Simulation summary

## the reaction Rh(hfac)(CO)2* → Rh(CF3C(O)CC(CF3)O)(CO)2* + H* on Rh(111) precovered with 7.6 O per nm², 1.57 nm² cell, hfac: hexafluoroacetylacetonate
harmonic transition-state theory on rev-vdW-DF2 results
remark: this method missed its lab check on clean surfaces' barriers; the layer has a lower arrangement that the search missed; the barrier may be too high, as the path starts above the reactants' lowest state; the surface itself rearranges; the layer rearranges into a higher form than its reference, and a lower one may exist; the search may have missed a lower arrangement of the layer; may be too fast, as any rise to the separated fragments isn't counted
log10 of the unblocked reaction probability per gas-surface encounter at 300 °C (no blocking by the layer): -11.2

## reaction Ru(EtCp)(dmpd)* → Ru(dmpd)* + (EtCp)* on Ru(10-15) precovered with 5.9 NH per nm², 1.69 nm² cell, dmpd: 2,4-dimethylpentadienyl
harmonic transition-state theory on rev-vdW-DF2 results
remark: this method missed its lab check on clean surfaces' barriers; the barrier may be far too high, as the path may not begin at the reactant's lowest pose; the saddle has no imaginary mode on a rigid slab; the layer rearranges into a higher form than its reference, and a lower one may exist; the search may have missed a lower arrangement of the layer; may be too fast, as any rise to the separated fragments isn't counted
log10 of the unblocked reaction probability per gas-surface encounter at 300 °C (no blocking by the layer): 0.0

## reaction Mo(PhEt)2* → Mo(cyclo[C(CHCH3)CHCHCHCHCH])(PhEt)* + H* on Mo(110) precovered with 9.1 CO per nm², 1.75 nm² cell, PhEt: ethylbenzene
harmonic transition-state theory on r2SCAN+rVV10//rev-vdW-DF2 results
remark: the same calculation in rev-vdW-DF2 missed its lab check on clean surfaces' barriers; any barrier to entering the layer is left out; may be too fast, as any rise to the separated fragments isn't counted
log10 of the unblocked reaction probability per gas-surface encounter at 300 °C (no blocking by the layer): 0.0

## the reaction Ir(cod)(Cp)* → Ir(Cp)* + cod* on Ir(211) precovered with 7.7 CO per nm², 1.82 nm² cell, cod: 1,5-cyclooctadiene
harmonic transition-state theory on RPBE//rev-vdW-DF2 results
remark: the barrier may be too high, as the path starts above the reactants' lowest state; no saddle was found on the path; may be too fast, as any rise to the separated fragments isn't counted
log10 of the unblocked reaction probability per gas-surface encounter at 300 °C (no blocking by the layer): -79.5